Computed values

| crystal | symmetry | method | result |
|---|---|---|---|
| ZrRuSi2 | Pmc21 | PW91 | formation enthalpy -0.53 eV atom⁻¹ |
| Mo6PbSe4S4 | P-1 | GFN1-xTB (tight binding) | V/N 21.0 A^3/atom |